Computed values

lutetium oxide Lu₄O₅ (No. 5); r2SCAN; volume: 16 Å³/atom